La6In2Ga (space group #189)
functional: DFT (r2SCAN)
elastic constant (C11): 56.6 GPa
elastic constant (C12): 32.8 GPa
elastic constant (C13): 33.0 GPa
elastic constant (C33): 56.1 GPa
elastic constant (C44): 18.5 GPa

CaPd2CuAs (space group #129)
functional: DFT (r2SCAN)
elastic constant (C11): 128 GPa
elastic constant (C12): 66.3 GPa
elastic constant (C13): 101 GPa
elastic constant (C33): 163 GPa
elastic constant (C44): 41.2 GPa
elastic constant (C66): 42.1 GPa